DFT results

[r²SCAN] InGaZnO₄ (amorphous, low density, 5.53 g/cm³), Zn atom (bonded to 4 O at 1.89 to 2.02 Å), undefected host, quenched structure no. 8 (remark: such values missed their lab check; a learned potential made the glass): ⁶⁷Zn quadrupole coupling constant (C_Q) = -20.8 MHz, asymmetry ηQ of the quadrupole coupling tensor = 0.43